Computed values

Al substituting for Ni at the Σ9 (221)[1-10] symmetric tilt grain boundary in CsCl-type NiAl (substituting on the most open Ni site, one antisite atom per 0.74 nm²) was studied in r2SCAN meta-GGA (remark: not checked against measurements), where its E_seg relative to a substitutional site in bulk NiAl (negative if bound) equals -0.62 eV.